formula, case, theory, remark, result
N/m-ZrO2(-111) (bare surface), coverage 0.75 per nm², rev-vdW-DF2//r2SCAN+rVV10, not checked against measurements; a bond of the surface opens, adsorbate binding energy Eb (more negative = stronger binding) -2.45 eV; adsorption energy relative to ½ N2 2.71 eV
"phenol adsorbed on Si0.5Ge0.5(100)-(2×1), with one H on each dimer atom", "coverage 0.82 per nm², intact", r2SCAN+rVV10, not checked against measurements; one random arrangement of the alloy, adsorbate binding energy Eb (more negative = stronger binding) -0.36 eV
"Zr(OEt)4 adsorbed on hydroxylated α-Al2O3(0001), with 15.3 bridging OH per nm²", "coverage 0.73 per nm², intact", HSE06-D3//r2SCAN+rVV10, "not checked against measurements; counts from the monomer, though the vapour can be largely dimers", adsorbate binding energy Eb (more negative = stronger binding) -2.06 eV
adsorbed MoO2Cl2 on β-phase Mo2N(001) with a mixed Mo–N termination, -, RPBE//rev-vdW-DF2, the same calculation in rev-vdW-DF2 missed its lab check, "adsorption energy ΔE_ads (exothermic negative) -3.59 eV; energy of formation from Mo(s), HCl(g), H2O(g) and H2(g) -4.33 eV"
"O3 over fluorinated c-Y2O3(111) (bixbyite, 3.1 F_br per nm²)", "coverage 0.52 per nm², intact", rev-vdW-DF2//r2SCAN+rVV10, "not checked against measurements; the gap nearly closes, so it's sensitive to the cell and method", adsorbate binding energy Eb (more negative = stronger binding) -1.05 eV
"N2H4 on p(2×2)-O/Ru(0001), 0.25 ML O in hcp hollows", "coverage 0.99 per nm², intact", RPBE, not checked against measurements, adsorbate binding energy Eb (more negative = stronger binding) -0.91 eV
AlMe2(OiPr) adsorbed on α-cristobalite SiO2(101) with 4.9 single silanols per nm², "coverage 0.61 per nm², intact", HSE06-D3//r2SCAN+rVV10, "the same calculation in r2SCAN+rVV10 missed its lab check; counts from the monomer, though the vapour can be largely dimers", adsorbate binding energy Eb (more negative = stronger binding) -1.64 eV
"SiCl4 adsorbed on Si(111), with one OH on each top Si atom", "coverage 0.87 per nm², intact", rev-vdW-DF2//r2SCAN+rVV10, not checked against measurements; an idealized termination, adsorbate binding energy Eb (more negative = stronger binding) -0.30 eV
CH3 on Mo(321), -, rev-vdW-DF2, this method missed its lab check, adsorption energy ΔE_ads (exothermic negative) -2.82 eV; formation energy referenced to gas-phase CH4 and H2 -0.36 eV
"benzene adsorbed on diamond(100)-(2×1), with one H on each dimer atom", "coverage 0.99 per nm², intact", rev-vdW-DF2//r2SCAN+rVV10, not checked against measurements, adsorbate binding energy Eb (more negative = stronger binding) -0.35 eV
benzotriazole adsorbed on amorphous HfO2 with 6.7 OH per nm², "coverage 0.84 per nm², intact", HSE06-D3//r2SCAN+rVV10, "not checked against measurements; one small patch, and a learned potential made the glass", adsorbate binding energy Eb (more negative = stronger binding) -1.65 eV
NO on Al-terminated Al3Ta(110), -, RPBE//rev-vdW-DF2, the same calculation in rev-vdW-DF2 missed its lab check, "adsorption energy ΔE_ads (exothermic negative) -1.79 eV; E_form (ref. NH3(g), H2O(g), H2(g)) 2.31 eV"
GaMe3/Ti(0001) (bare surface), "coverage 0.84 per nm², intact", r2SCAN+rVV10, "this method missed its lab check; the slab's magnetism is unchecked; the slab's magnetism is probably much exaggerated; at best metastable, as a reacted form is lower in r2SCAN+rVV10", adsorbate binding energy Eb (more negative = stronger binding) -1.95 eV
"SiMe3(OEt) adsorbed on hydroxylated anatase TiO2(001), with 4.7 terminal OH per nm²", "coverage 0.78 per nm², intact", RPBE-D3//r2SCAN+rVV10, not checked against measurements; the real surface's reconstruction is left out, adsorbate binding energy Eb (more negative = stronger binding) -0.97 eV
Si2H6 adsorbed on Si-terminated C49-TiSi2(021) (axes a < c < b), -, RPBE//rev-vdW-DF2, the same calculation in rev-vdW-DF2 missed its lab check, adsorption energy ΔE_ads (exothermic negative) 0.39 eV; formation energy referenced to gas-phase SiH4 and H2 0.51 eV
W(CO)6 adsorbed on the β-Si3N4(0001) surface bearing 6.0 F and 6.0 NH groups per nm², "coverage 0.67 per nm², intact", HSE06-D3//r2SCAN+rVV10, not checked against measurements, adsorbate binding energy Eb (more negative = stronger binding) -0.60 eV
SiO adsorbate on the aluminum-terminated (001) face of θ-CuAl2, -, r2SCAN+rVV10//rev-vdW-DF2, the same calculation in rev-vdW-DF2 missed its lab check, "adsorption energy ΔE_ads (exothermic negative) -2.97 eV; E_form (ref. H2O(g), SiH4(g), H2(g)) -1.22 eV"
NH3 on Rh(111), -, optB88-vdW//rev-vdW-DF2, the same calculation in rev-vdW-DF2 missed its lab check, adsorption energy ΔE_ads (exothermic negative) -1.13 eV
HBr adsorbed on bare β-Ga2O3(010), "coverage 0.73 per nm², intact", ωB97M-V//r2SCAN+rVV10, "not checked against measurements; the surface is metastable, as it has a lower form; at best metastable, as a reacted form is lower in r2SCAN+rVV10", adsorbate binding energy Eb (more negative = stronger binding) -0.70 eV
BF3 on clean Cu2O(111), "coverage 0.81 per nm², intact", r2SCAN+rVV10, not checked against measurements, adsorbate binding energy Eb (more negative = stronger binding) -1.33 eV
SiF3I on Si-terminated CoSi2(111), -, r2SCAN+rVV10//rev-vdW-DF2, the same calculation in rev-vdW-DF2 missed its lab check, "adsorption energy ΔE_ads (exothermic negative) -0.36 eV; formation energy ΔEf with respect to gaseous HF, SiH4, HI and H2 -5.09 eV"
SiMe3(NMe2) adsorbed on bare wurtzite ZnO(10-10), "coverage 0.75 per nm², intact", RPBE-D3//r2SCAN+rVV10, not checked against measurements, adsorbate binding energy Eb (more negative = stronger binding) -1.64 eV
H2O on Ir(211), -, rev-vdW-DF2, this method missed its lab check, adsorption energy ΔE_ads (exothermic negative) -0.72 eV
"CF2 on O-terminated TiN(111), with 1 ML O in the next-layer N sites and 1/3 of the O atoms capped by H", "coverage 1.08 per nm², intact", rev-vdW-DF2, "not checked against measurements; an idealized termination; at best metastable, as a reacted form is lower in r2SCAN+rVV10", adsorbate binding energy Eb (more negative = stronger binding) -0.68 eV
Al/Ir-terminated IrAl(110) with adsorbed H2O, -, optB88-vdW//rev-vdW-DF2, the same calculation in rev-vdW-DF2 missed its lab check, adsorption energy ΔE_ads (exothermic negative) -0.62 eV
MeOH adsorbed on a free monolayer of WSe2, "coverage 0.66 per nm², intact", RPBE-D3//r2SCAN+rVV10, not checked against measurements, adsorbate binding energy Eb (more negative = stronger binding) -0.23 eV
"HfCp(NMe2)3 adsorbed on Ge(100)-(2×1), with one H on each dimer atom", "coverage 0.78 per nm², intact", HSE06-D3//r2SCAN+rVV10, not checked against measurements, adsorbate binding energy Eb (more negative = stronger binding) -0.87 eV
BHI2 on Cu(111), -, optB88-vdW//rev-vdW-DF2, "the same calculation in rev-vdW-DF2 missed its lab check; some starts fell apart, so it may be short-lived", "adsorption energy ΔE_ads (exothermic negative) -0.69 eV; E_form (ref. HI(g), BH3(g), H2(g)) -1.95 eV"
N atom adsorbed on bare In0.5Ga0.5As(110), coverage 0.69 per nm², ωB97M-V//r2SCAN+rVV10, the same calculation in r2SCAN+rVV10 missed its lab check; the alloy is an ordered stand-in; a bond of the surface opens, adsorbate binding energy Eb (more negative = stronger binding) -3.02 eV; adsorption energy relative to ½ N2 1.98 eV
"H2O adsorbed on bare θ-TaN(0001), ending in Ta", "coverage 1.12 per nm², intact", rev-vdW-DF2, "the same calculation in r2SCAN+rVV10 missed its lab check; the surface is metastable, as it has a lower form; at best metastable, as a reacted form is lower in r2SCAN+rVV10", adsorbate binding energy Eb (more negative = stronger binding) -0.80 eV